ordered Mg0.375Zn0.625S [P3m1], substitutional As on the S site (site 5 of 8), 1 of 24 replaced / r2SCAN meta-GGA / unit-cell parameter a 3.877 angstrom / c 25.65 angstrom / average nearest-neighbor distance at the 4-coordinate dopant site 2.560 angstrom / relative change in volume per atom 0.821 %
ordered LaTe0.75S0.25 [R-3m], neutral Te vacancy defect (site 2 of 2), supercell of 32 atoms / BEEF-vdW / density of states within about 0.4 eV of the Fermi energy 0.849 states/eV per atom
Ga2Pd2YZn(11-20) slab [P-3m1], 4.3 Å thick / r2SCAN meta-GGA / surface energy 1.27 J/m²
Cu2In2S3Se [C2] / r2SCAN meta-GGA (remark: doubtful: the gap is so narrow that the bands may be inverted) / conduction-band effective mass 0.06 m_0